| Formula | System | Functional | Remark | Result |
|---|---|---|---|---|
| hafnon (HfSiO$_4$) | Sn$_\text{Hf}$, charge -1, spin 1/2, about D2d symmetry, nucleus: Hf with 8 O at 2.08 to 2.32 Å, 3.61 Å from the atom with the most spin, mean of 4 alike | PBEsol on HSE06 geometries | this charge is never the stable one; the isotropic part lacks core polarization | ¹⁷⁷Hf Fermi contact hyperfine interaction -0.83 MHz; axial part (A∥ − A$_{iso}$)/2 of the ¹⁷⁷Hf hyperfine tensor 0.01 MHz |
| Zr atom dissolved interstitially in amorphous Si$_3$N$_4$ | Fermi level at mid-gap | PBEsol on r²SCAN geometries | not checked against measurements; a learned potential made the glass; no lower charge was tried; the guest binds to a flaw of the glass in some cells | preferred charge state 0.00 e |
| aqueous cleavage of the Si-O bond of Si(OH)3-OSO2OH (a cluster model of SiO2 in sulfuric acid) by HO2⁻ (keeping its O-O bond) | 3 further explicit waters, etchant at 1 mol/L, associative path | LC-ωPBE-D3(BJ)/SMD//B3LYP-D4 | this method missed its lab check; the change with temperature is unreliable | log10 of the pseudo-first-order Eyring rate constant per bond in s⁻¹ at 80 °C and 1 mol/L etchant 5.8 |
| hydroxylated α-Al2O3(0001), with 15.3 bridging OH per nm² | O atom (bonded to W; accepting an H bond from O) of intact adsorbed WOCl4, coverage 0.73 per nm² | r²SCAN ΔSCF on r²SCAN+rVV10 geometries | its lab check passed, but had no case like this; a bond of the surface opens; less sure, as electrons probably drifted into a level that the hole pulls down | O 1s binding energy (referenced to the vacuum level of the adsorbate-free surface, calibrated to one measured line) 535.63 eV; ΔE$_B$(O 1s) relative to the substrate line 1.39 eV; O 1s XPS shift due to final-state effects, measured from the substrate's own peak -1.22 eV |
| formation of [Pb(C$_2$H$_3$O$_2$)$_2$(H$_2$O)] and 2 H$_2$O from [Pb(C$_2$H$_3$O$_2$)(H$_2$O)$_3$]⁺ and C$_2$H$_3$O$_2$⁻ in aqueous solution | ligand, in any protonation state: acetate | ωB97M-V/SMD//B3LYP-D4 with 12 explicit outer waters plus a DLPNO-CCSD(T) correction found without them | the same calculation in ωB97M-V/SMD missed its lab check; the method's mean absolute error on like measurements is 2.3 log units | log₁₀ K$_{bind}$ (25 °C) 3.5 |
| otherwise clean Ge(001)-2×1, strained by −3.0% in its plane | reaction SiH2Cl* → SiH2* + Cl* (decomposition of an adsorbed fragment; the group's Cl moves to a surface Ge atom that is three or more bonds from its site, and its Si atom bonds to a surface Ge atom that is two bonds from its site) at the two atoms of one dimer (Ge-SiH2Cl and Ge-Cl), 2.41 nm² cell | HSE06-D3(BJ)//r²SCAN+rVV10 | r2SCAN+rVV10 missed its lab check on barriers; a higher saddle may lie on the way; a state with two lone dangling bonds may have a lower, spin-polarized form; other bonds change too; the reference surface relaxed to a lower form | forward activation energy 1.38 eV; activation energy for the back reaction 0.73 eV |
| atomic S on the Al-terminated γ-TiAl(110) surface | indices of the four-atom cell, 1.5 S atoms/nm², most stable site | rev-vdW-DF2 | this method missed its lab check on pure metals | energy of adsorption per S atom from H$_2$S gas with release of H$_2$ gas (negative for an exothermic process) -2.30 eV |
| gas-phase reaction Ir(acac)(cod) + SiHCl$_3$ = Ir(SiCl$_3$)(cod) + acacH | Hacac: acetylacetone (enol), acac: acetylacetonate, cod: 1,5-cyclooctadiene | r²SCAN-D4//ωB97X-D3(BJ) | not checked against measurements | enthalpy change at 298 K from the separated reactants to the singlet activated complex of step 2 of 2 18.2 kJ/mol |
| HF$_2$⁻/NH$_4$⁺ attack on the Si–N bond of Si(OSiH$_3$)(NH$_2$)$_2$–NHSiH$_3$ (SiON cluster model) in water | 3 further explicit waters, etchant at 1 mol/L, its parts already together, associative path | ωB97M-V/SMD//B3LYP-D4 | this method missed its lab check; probably overstates the barrier, as another protonated group would leave first; another path, with a much lower barrier, may be taken instead; ωB97M-V's Si-N barriers are far below those from measured etch rates | contribution of the gas-phase electronic energy to Δ‡G at T = 25 °C 7.4 kJ/mol; continuum solvation contribution to ΔG‡ at 25 °C 54.1 kJ/mol; zero-point energy contribution to the Gibbs free energy of activation at 25 °C -8.4 kJ/mol; thermal enthalpy contribution to ΔG‡ at 25 °C 0.0 kJ/mol; entropic contribution (−TΔS‡) to the Gibbs free energy of activation at 25 °C -0.2 kJ/mol |
| α-cristobalite SiO$_2$(101) surface with 4.9 Si-CH$_3$ groups per nm² | C atom (in CHF2; bonded to H and 2 F, and to C of the surface) of reacted CF2 (turned into CHF2 (with H from the slab, on C)), coverage 0.61 per nm² | r²SCAN+rVV10 | other products may be lower | C–H bond length 1.10 angstrom; C–F bond length 1.37 angstrom; bond distance r(C–C) to the surface 1.50 angstrom; Δz above the uppermost heavy atom of the adsorbate-free surface 0.5 angstrom |
| pristine tungsten (110) substrate | surface W atom (bonded to 10 W, and to N of the adsorbate; 0.1 Å above the adsorbate-free surface's top heavy atom) beside intact adsorbed SiMe3(NEt2), coverage 0.88 per nm² | r²SCAN ΔSCF on r²SCAN+rVV10 geometries | its lab check passed, but had no case like this | BE(W 4f7/2) relative to the Fermi edge with single-line experimental calibration 31.28 eV; ΔE$_B$(W 4f7/2) relative to the substrate line -0.12 eV; W 4f7/2 BE shift from the substrate line (initial-state part only) 0.07 eV; W 4f7/2 XPS shift due to final-state effects, measured from the substrate's own peak -0.19 eV |
| equilibrium between [Sn(H$_2$O)$_5$]²⁺ + C$_{10}$H$_{12}$N$_2$O$_8$⁴⁻ and [Sn(C$_{10}$H$_{12}$N$_2$O$_8$)]²⁻ + 5 H$_2$O in water | ligand, in any protonation state: ethylenediaminetetraacetate | LC-ωPBE-D3(BJ)/SMD//B3LYP-D4 with no outer waters | the same calculation in ωB97M-V/SMD missed its lab check; the method's mean absolute error on like measurements is 10.4 log units | log₁₀ K$_{bind}$ (25 °C) 49.2 |